Compound & Space group & Functional & Result \\
\hline
AgRbS$_{2}$SeZr & P2$_{1}$/m & r2SCAN+rVV10 & one-dimensional rms displacement of Rb atoms at 298 K 0.141 Å; one-dimensional rms displacement of Ag atoms at 298 K 0.131 Å; one-dimensional rms displacement of Zr atoms at 298 K 0.095 Å; one-dimensional rms displacement of Se atoms at 298 K 0.111 Å; one-dimensional rms displacement of S atoms at 298 K 0.096 Å \\
B$_{6}$Ba$_{3}$H$_{2}$O$_{13}$ & Pc & r2SCAN & one-dimensional rms displacement of Ba atoms at 298 K 0.093 Å; one-dimensional rms displacement of H atoms at 298 K 0.149 Å; one-dimensional rms displacement of B atoms at 298 K 0.082 Å; one-dimensional rms displacement of O atoms at 298 K 0.099 Å \\
BaTaO3 & Pm-3m & r2SCAN & one-dimensional rms displacement of Ba atoms at 298 K 0.074 Å; one-dimensional rms displacement of Ta atoms at 298 K 0.048 Å; one-dimensional rms displacement of O atoms at 298 K 0.072 Å \\
CZn$_{3}$Zr$_{3}$ & Fd$\bar{3}$m & r2SCAN & one-dimensional rms displacement of Zr atoms at 298 K 0.066 Å; one-dimensional rms displacement of Zn atoms at 298 K 0.080 Å; one-dimensional rms displacement of C atoms at 298 K 0.070 Å \\
As$_{4}$Ca$_{3}$ & Fdd2 & r2SCAN+rVV10 & one-dimensional rms displacement of Ca atoms at 298 K 0.102 Å; one-dimensional rms displacement of As atoms at 298 K 0.100 Å \\
MnS$_{14}$Si$_{2}$Y$_{6}$ & P3 & r2SCAN & one-dimensional rms displacement of Y atoms at 298 K 0.088 Å; one-dimensional rms displacement of Mn atoms at 298 K 0.099 Å; one-dimensional rms displacement of Si atoms at 298 K 0.079 Å; one-dimensional rms displacement of S atoms at 298 K 0.087 Å \\
cubic CoSe2 & Pa-3 & r2SCAN & one-dimensional rms displacement of Co atoms at 298 K 0.070 Å; one-dimensional rms displacement of Se atoms at 298 K 0.070 Å \\
CuLi$_{3}$O$_{3}$ & P4$_{2}$/mnm & r2SCAN & one-dimensional rms displacement of Li atoms at 298 K 0.121 Å; one-dimensional rms displacement of Cu atoms at 298 K 0.076 Å; one-dimensional rms displacement of O atoms at 298 K 0.088 Å \\
Pd$_{2}$Si$_{2}$Sr & I4/mmm & r2SCAN & one-dimensional rms displacement of Sr atoms at 298 K 0.083 Å; one-dimensional rms displacement of Pd atoms at 298 K 0.093 Å; one-dimensional rms displacement of Si atoms at 298 K 0.087 Å \\
EuI$_{3}$Rb & Cmcm & r2SCAN+rVV10 & one-dimensional rms displacement of Rb atoms at 298 K 0.194 Å; one-dimensional rms displacement of Eu atoms at 298 K 0.150 Å; one-dimensional rms displacement of I atoms at 298 K 0.176 Å \\
AgCuCr4Se8 & F-43m & r2SCAN & one-dimensional rms displacement of Ag atoms at 298 K 0.109 Å; one-dimensional rms displacement of Cu atoms at 298 K 0.106 Å; one-dimensional rms displacement of Cr atoms at 298 K 0.093 Å; one-dimensional rms displacement of Se atoms at 298 K 0.093 Å \\
Ba2Fe(BO3)2 & P-1 & r2SCAN+U & one-dimensional rms displacement of Ba atoms at 298 K 0.092 Å; one-dimensional rms displacement of Fe atoms at 298 K 0.089 Å; one-dimensional rms displacement of B atoms at 298 K 0.084 Å; one-dimensional rms displacement of O atoms at 298 K 0.103 Å \\